First-principles data

1. pristine hexagonal La₂O₃(0001), C atom (bonded to H and 2 C; one of 3 alike) of intact adsorbed pyridine, coverage 0.83 per nm²: HSE06 ΔSCF on r²SCAN+rVV10 geometries (remark: its lab check passed, but had no case like this; a little less sure, as it converged slowly) BE(C 1s) relative to E_vac of the surface prior to adsorption (single-line experimental calibration) 290.46 eV
2. amorphous HfO₂ surface at a coverage of 6.7 F atoms per nm², C atom (bonded to 2 H, C and Al, and to Hf of the surface) of intact adsorbed AlEt3, coverage 0.84 per nm²: PBEsol ΔSCF on r²SCAN+rVV10 geometries (remark: its lab check passed, but had no case like this; one small patch, and a learned potential made the glass; the surface is metastable, as it has a lower form) BE(C 1s) relative to E_vac of the surface prior to adsorption (single-line experimental calibration) 289.26 eV
3. hydroxylated anatase TiO2(001), with 4.7 terminal OH per nm², C atom (in C2H6Ga; bonded to 3 H and Ga; one of 2 alike) of the adsorbed product of the step O-H* + GaMe3 → O-GaMe2* + CH4, coverage 0.78 per nm²: PBEsol ΔSCF on r²SCAN+rVV10 geometries (remark: its lab check passed, but had no case like this; the real surface's full reconstruction is left out; the product may have lower forms) BE(C 1s) relative to E_vac of the surface prior to adsorption (single-line experimental calibration) 288.72 eV
4. uncovered (111) face of copper, C atom (in C11H10Co2O5; bonded to 2 C and 2 Co) of the adsorbed product of the step CCTBA → CO* + C11H10Co2O5* (CCTBA dissociates at its Co-C bond), coverage 1.14 per nm²: RPBE ΔSCF on r²SCAN+rVV10 geometries (remark: its lab check passed, but had no case like this; the product may have lower forms) C 1s BE (vs. E_F, one-point calibration to experiment) 283.94 eV
5. AlN(0001) with 75% OH and 25% H₂O on the top-layer Al sites, C atom (in C8H26HfN4; bonded to 3 H and N; one of 8 alike) of reacted Hf(NMe2)4 (turned into C8H26HfN4 (with H2 from the slab, on O)), coverage 1.00 per nm²: r²SCAN ΔSCF on r²SCAN+rVV10 geometries (remark: its lab check passed, but had no case like this; the slab has an unscreened polarization field; the surface is metastable, as it has a lower form; the slab's own field lowers the top's lines by roughly 0.55 eV against the substrate's; other products may be lower) BE(C 1s) relative to E_vac of the surface prior to adsorption (single-line experimental calibration) 291.55 eV
6. clean β-Si₃N₄(0001) surface, C atom (bonded to H and 2 C; one of 4 alike) of intact adsorbed ZrCp(NMe2)3, coverage 0.67 per nm²: PBEsol ΔSCF on r²SCAN+rVV10 geometries (remark: its lab check passed, but had no case like this; the surface is metastable, as it has a lower form; partly dissociated, with a bond stretched by over 18%) BE(C 1s) relative to E_vac of the surface prior to adsorption (single-line experimental calibration) 289.12 eV
7. (101)-oriented α-cristobalite SiO₂ with a single-silanol surface concentration of 4.9 × 10¹⁴ cm⁻², C atom (in C2H6O3P; bonded to 3 H and O; one of 2 alike) of the adsorbed product of the step O-H* + PO(OMe)3 → O-PO(OMe)2* + MeOH, coverage 0.61 per nm²: r²SCAN ΔSCF on r²SCAN+rVV10 geometries (remark: its lab check passed, but had no case like this; the product may have lower forms) BE(C 1s) relative to E_vac of the surface prior to adsorption (single-line experimental calibration) 292.55 eV
8. a-Al₂O₃ (7.2 OH/nm²), C atom (bonded to 3 H and C) of intact adsorbed HexSH, coverage 0.45 per nm²: PBEsol ΔSCF on r²SCAN+rVV10 geometries (remark: its lab check passed, but had no case like this; one small patch, and a learned potential made the glass; the surface is metastable, as it has a lower form) BE(C 1s) relative to E_vac of the surface prior to adsorption (single-line experimental calibration) 289.37 eV